Calculated properties

formula & system & functional & remark & X-ray absorption cross section at the single peak of the oxygen K edge [Mb] \\
\hline
amorphous InGaZnO4 of low density (5.24 g/cm³) & O atom (neighbours Ga at 1.83 Å (which has 4 O), Ga at 1.86 Å (5 O), Zn at 1.95 Å (3 O)), defect-free, quenched sample 3, 1 eV broadening, energy scale calibrated to ZnO's measured peak & r2SCAN with a full core hole & not checked against measurements; a learned potential made the glass & 1.21 \\